At the r2SCAN level, TbV4Fe8 (I4/mmm) (remark: 4f moments left out) shows a maximum on-site magnetic moment of 2.57 μB, a volume magnetization μ0M of 0.73 T and an abs((N_↑ − N_↓)/(N_↑ + N_↓)) at EF of 48 %.
At the r2SCAN level, Ru2AgGe (P63/mmc) shows a volumetric mass density of 10.70 g/cc, an E_compound − E_competing phases of 372 meV atom⁻¹, a cohesive energy of the solid of 4.60 eV atom⁻¹ and a total density of states (TDOS) at EF of 0.71 per eV per atom.
According to HSE06, K2Ba4Sr2Cr2ZrTiRu4O24 (C2/m) has a calculated minimum vertical gap between the valence and conduction bands of 2.02 eV.
According to r2SCAN, the (211) surface plane of LiCa4AuSi2 (No. 140) has a surface energy σ of 0.63 J/m².
At the PBEsol level, Ti5VCrBi (No. 25) shows a maximum on-site magnetic moment of 1.51 μB, a volume magnetization μ0M of 0.12 T, an abs((N_↑ − N_↓)/(N_↑ + N_↓)) at EF of 6 % and an energy change from FM to the most stable non-FM ordering of 13 meV per magnetic atom.
At the r2SCAN level, Mg12Co3Ru5 (No. 146) shows a formation energy of -0.03 eV atom⁻¹.
Experiment gives MnF2 (P42/mnm) a band gap of 9.0 eV (rutile). According to HSE06, rutile manganese(II) fluoride (No. 136) has a calculated E_gap of 4.81 eV.
At the r2SCAN level, Ca3Sn (Pnma) shows a formation energy of -0.53 eV atom⁻¹.
According to r2SCAN, CeMnFeB6 (Imm2) has a net magnetization of 0.00 μB/atom.
At the r2SCAN+U level, the (110) surface plane of molybdenum trifluoride (No. 221) shows a surface energy σ of 1.00 J/m².
At the r2SCAN level, the (01-12) surface plane of Hf2Nb2Mn6GaAl (No. 164) shows a workfunction of 3.81 eV.
At the r2SCAN+U level, CuMgNi2O4 (No. 12) shows a maximum on-site magnetic moment of 1.65 μB and a volume magnetization μ0M of 0.00 T.
According to r2SCAN+U, Fe2O(AsO4) (P21/c) has a mean atomic volume of 13.3 A^3/atom.
According to r2SCAN, the (111) surface plane of TmFePt6 (No. 123) has a surface energy σ of 1.99 J/m².
At the PBEsol+DMFT at 600 K with a fixed double counting level, TcFe2B (No. 82) (double counting: fixed, bands: pbesol, kelvin: 600) shows a percentage of magnetic-ion-derived states at the poorer edge of the DMFT gap Eg, reported as 0 if Eg is zero or set by a wide band of 0.00 %.
According to r2SCAN, Zr3BN5 (No. 12) has a formation energy of -1.63 eV atom⁻¹.
According to r2SCAN, CaBeO2 (No. 122) has a shear modulus of elasticity of 56 GPa and a Young modulus of 149 GPa.
According to r2SCAN, Fe2GaCrO6 (No. 8) has a bulk elastic modulus of 172 GPa.
According to r2SCAN, the (10-10) surface plane of TiMnSn4 (No. 180) has a surface energy σ of 0.82 J/m².
According to the RPA on formation and cohesion (on r2SCAN's orbitals), YCu4In (No. 65) (remark: from fcc In) has an E_f (RPA) of -0.23 eV atom⁻¹.
At the r2SCAN+U level, Mn3TiTc2O9 (No. 9) shows a formation energy of -2.17 eV atom⁻¹.
At the r2SCAN+rVV10 level, GeTeSe4 (No. 14) shows a calculated E_gap of 0.81 eV.
At the r2SCAN level, Fe7Ni2Al (No. 123) (remark: the magnetic order is undecided) shows a net magnetization of 0.00 μB/atom.
At the the RPA on a reaction (on r2SCAN's orbitals) level, CuZnGaS3 (No. 20) (reaction: uptake_O2) shows a RPA energy release (−ΔE) for the O2 uptake reaction of 3.73 eV per molecule.
According to r2SCAN, the (01-11) surface plane of Ti3NbMn6Al2 (No. 156) has a surface energy σ of 2.18 J/m².
According to r2SCAN, Sc7Si3 (No. 148) has a mean atomic volume of 20.8 A^3/atom.
At the r2SCAN+rVV10 level, (O2)6Al12(F2)F46 (No. 2) shows a calculated E_gap of 1.24 eV.
According to r2SCAN, HfSnTe3 (No. 62) has a mean atomic volume of 34.5 A^3/atom.
At the r2SCAN+U level, CaCu2O3 (Pmmn) shows a calculated minimum vertical gap between the valence and conduction bands of 1.90 eV.
At the r2SCAN level, MnIrAl2 (No. 123) shows a maximum on-site magnetic moment of 2.91 μB, a volume magnetization μ0M of 0.57 T, an abs((N_↑ − N_↓)/(N_↑ + N_↓)) at EF of 24 % and an energy change from FM to the most stable non-FM ordering of 22 meV per magnetic atom.
According to r2SCAN, CaAu3BiF2 (No. 99) has a mean atomic volume of 18.1 A^3/atom.
According to r2SCAN+U+rVV10, LiCrSi2O6 (C2/c) has a net magnetization of 0.00 μB/atom.